First-principles data

SrGaAlTe$_4$ [P4/nbm], n-type carriers by r²SCAN+SOC => S (600 K, doping 1e+18 cm⁻³) -415 μV K⁻¹, S (600 K, doping 1e+19 cm⁻³) -224 μV K⁻¹, S (600 K, doping 1e+20 cm⁻³) -79 μV K⁻¹
La$_3$PtGa$_5$O$_{14}$ [P321], n-type carriers by HSE06+SOC (remark: The electrons are so heavy that they may hop rather than move in bands, which the calculation assumes) => S (600 K, doping 1e+18 cm⁻³) -772 μV K⁻¹, S (600 K, doping 1e+19 cm⁻³) -574 μV K⁻¹, S (600 K, doping 1e+20 cm⁻³) -376 μV K⁻¹, S (600 K, doping 1e+21 cm⁻³) -181 μV K⁻¹
La$_2$Pd$_2$O$_5$ [P4$_2$/m], n-type carriers by HSE06+SOC => S (600 K, doping 1e+18 cm⁻³) -678 μV K⁻¹, S (600 K, doping 1e+19 cm⁻³) -481 μV K⁻¹, S (600 K, doping 1e+20 cm⁻³) -289 μV K⁻¹, S (600 K, doping 1e+21 cm⁻³) -128 μV K⁻¹
LiSr3TaO6 [R-3c], holes by r²SCAN+SOC => S (600 K, doping 1e+18 cm⁻³) 807 μV K⁻¹, S (600 K, doping 1e+19 cm⁻³) 608 μV K⁻¹, S (600 K, doping 1e+20 cm⁻³) 410 μV K⁻¹, S (600 K, doping 1e+21 cm⁻³) 216 μV K⁻¹
Ba$_3$GeO [Pnma], n-type carriers by r²SCAN+SOC (remark: The undoped crystal's own electrons and holes change the coefficient by 10 μV/K or more up to 10¹⁸ per cm³ at 600 K and up to 10¹⁹ at 900 K, and the second set's often at heavier doping and lower temperature too. Those values hang on the gap, and on giving electrons and holes the same relaxation time. r2SCAN usually makes a gap too narrow. HSE06 gives these bands a gap of 0.57 eV) => S (600 K, doping 1e+18 cm⁻³) -218 μV K⁻¹, S (600 K, doping 1e+19 cm⁻³) -325 μV K⁻¹, S (600 K, doping 1e+20 cm⁻³) -171 μV K⁻¹, S (600 K, doping 1e+21 cm⁻³) -73 μV K⁻¹
In2TiO5 [Cmcm], holes by r²SCAN+SOC => S (600 K, doping 1e+18 cm⁻³) 746 μV K⁻¹, S (600 K, doping 1e+19 cm⁻³) 547 μV K⁻¹, S (600 K, doping 1e+20 cm⁻³) 350 μV K⁻¹, S (600 K, doping 1e+21 cm⁻³) 160 μV K⁻¹
Ba2NCl [R-3m], holes by r²SCAN+SOC (remark: The undoped crystal's own electrons and holes change the coefficient by 10 μV/K or more up to 10¹⁸ per cm³ at 900 K, and the second set's often at heavier doping and lower temperature too. Those values hang on the gap, and on giving electrons and holes the same relaxation time. r2SCAN usually makes a gap too narrow. HSE06 gives these bands a gap of 1.88 eV) => S (600 K, doping 1e+18 cm⁻³) 780 μV K⁻¹, S (600 K, doping 1e+19 cm⁻³) 582 μV K⁻¹, S (600 K, doping 1e+20 cm⁻³) 384 μV K⁻¹, S (600 K, doping 1e+21 cm⁻³) 191 μV K⁻¹
TeSe$_3$O$_9$ [Cc], n-type carriers by HSE06+SOC => S (600 K, doping 1e+18 cm⁻³) -690 μV K⁻¹, S (600 K, doping 1e+19 cm⁻³) -492 μV K⁻¹, S (600 K, doping 1e+20 cm⁻³) -294 μV K⁻¹, S (600 K, doping 1e+21 cm⁻³) -102 μV K⁻¹
D03 Cu$_3$Al, hole-type charge carriers by r²SCAN+SOC (remark: The undoped crystal's own electrons and holes change the coefficient by 10 μV/K or more up to 10²¹ per cm³ at 300 K, up to 10²¹ at 600 K and up to 10²¹ at 900 K, and the second set's often at heavier doping and lower temperature too. Those values hang on the overlap, and on giving electrons and holes the same relaxation time. r2SCAN can close a real gap) => S (600 K, doping 1e+18 cm⁻³) 0 μV K⁻¹, S (600 K, doping 1e+19 cm⁻³) 0 μV K⁻¹, S (600 K, doping 1e+20 cm⁻³) 0 μV K⁻¹, S (600 K, doping 1e+21 cm⁻³) 0 μV K⁻¹
YF$_3$ (yttrium trifluoride) [Cmcm], hole-type charge carriers by r²SCAN+SOC => S (600 K, doping 1e+18 cm⁻³) 873 μV K⁻¹, S (600 K, doping 1e+19 cm⁻³) 675 μV K⁻¹, S (600 K, doping 1e+20 cm⁻³) 477 μV K⁻¹, S (600 K, doping 1e+21 cm⁻³) 282 μV K⁻¹
clinopyroxene CaZnGe$_2$O$_6$ [C2/c], hole-type charge carriers by r²SCAN+SOC (remark: The holes are so heavy that they may hop rather than move in bands, which the calculation assumes) => S (600 K, doping 1e+18 cm⁻³) 824 μV K⁻¹, S (600 K, doping 1e+19 cm⁻³) 626 μV K⁻¹, S (600 K, doping 1e+20 cm⁻³) 428 μV K⁻¹, S (600 K, doping 1e+21 cm⁻³) 233 μV K⁻¹
Ba8SrB6N12 [Pm-3m], holes by r²SCAN+SOC => S (600 K, doping 1e+18 cm⁻³) 744 μV K⁻¹, S (600 K, doping 1e+19 cm⁻³) 545 μV K⁻¹, S (600 K, doping 1e+20 cm⁻³) 350 μV K⁻¹, S (600 K, doping 1e+21 cm⁻³) 171 μV K⁻¹
ordered Ba$_2$AuAs$_{0.5}$P$_{0.5}$ [P2/m], hole-type charge carriers by r²SCAN+SOC (remark: The undoped crystal's own electrons and holes change the coefficient by 10 μV/K or more up to 10¹⁹ per cm³ at 600 K and up to 10²⁰ at 900 K, and the second set's often at heavier doping and lower temperature too. Those values, of which some even have their sign reversed, hang on the gap, and on giving electrons and holes the same relaxation time. r2SCAN usually makes a gap too narrow. HSE06 gives these bands a gap of 0.93 eV) => S (600 K, doping 1e+18 cm⁻³) -158 μV K⁻¹, S (600 K, doping 1e+19 cm⁻³) 581 μV K⁻¹, S (600 K, doping 1e+20 cm⁻³) 414 μV K⁻¹, S (600 K, doping 1e+21 cm⁻³) 226 μV K⁻¹
NdNbO4 [C2/c], electrons by r²SCAN+SOC => S (600 K, doping 1e+18 cm⁻³) -735 μV K⁻¹, S (600 K, doping 1e+19 cm⁻³) -537 μV K⁻¹, S (600 K, doping 1e+20 cm⁻³) -342 μV K⁻¹, S (600 K, doping 1e+21 cm⁻³) -164 μV K⁻¹
C$_{18}$H$_6$Mg$_3$O$_{12}$ [R$\bar{3}$], hole-type charge carriers by r²SCAN+SOC (remark: The holes are so heavy that they may hop rather than move in bands, which the calculation assumes) => S (600 K, doping 1e+18 cm⁻³) 844 μV K⁻¹, S (600 K, doping 1e+19 cm⁻³) 646 μV K⁻¹, S (600 K, doping 1e+20 cm⁻³) 448 μV K⁻¹, S (600 K, doping 1e+21 cm⁻³) 253 μV K⁻¹
KAu(SO$_4$)$_2$ [C2/c], n-type carriers by r²SCAN+SOC (remark: The electrons are so heavy that they may hop rather than move in bands, which the calculation assumes) => S (600 K, doping 1e+18 cm⁻³) -797 μV K⁻¹, S (600 K, doping 1e+19 cm⁻³) -598 μV K⁻¹, S (600 K, doping 1e+20 cm⁻³) -399 μV K⁻¹, S (600 K, doping 1e+21 cm⁻³) -195 μV K⁻¹